clean Mo(110) surface after addition of 7.2 F/nm², recoil ejection of MoF from the surface, outward normal recoil on the MoF moiety as a whole, bridging ligands shared with neighbours included, surface coordination 10 Mo-Mo/1 Mo-F/2 F-Mo, Mo 1.40 Å down from the highest atom, 0.84 nm² surface cell, 0 K by DFT (r2SCAN) => mean d_Mo-Mo to the surface prior to the kick 2.89 Å, pre-recoil Mo–F bond distance between the kicked species and the surface 2.35 Å, mean length of its F-Mo bonds to the surface before the kick 2.23 Å, Mo-F bond length within the group before the kick 2.34 Å, sum of Bader charges over the group's atoms prior to recoil -0.37 e, q(Mo) of the kicked atom (Bader partitioning, before recoil) 0.35 e